Computed values

We ran r2SCAN on HSE06 geometries on interstitial Mn in diamond cubic Si in Fd-3m (charge +2, spin 5/2, about Td symmetry, nucleus: Si with 4 Si at 2.36 to 2.43 Å and 1 Mn at 2.77 Å, 2.77 Å from the atom with the most spin, mean of 6 alike) and found that its Voronoi spin population of the atom is 0.045 electrons.